r2SCAN predicts that an O vacancy with added 2 H near the interface of amorphous Al2O3 on bixbyite In2O3(001) (0.1 Å into the amorphous Al2O3 from interface 1) (remark: one site in one model; one charge is only metastable; the passivant doesn't stay bonded at the defect; the defect moves or rebonds away from this site; includes a wider rearrangement of the stack; an unsure charge correction; the same calculation in HSE06 missed its lab check) has a +4/+3 thermodynamic transition level with respect to the VBM of bixbyite In2O3 of 2.61 eV.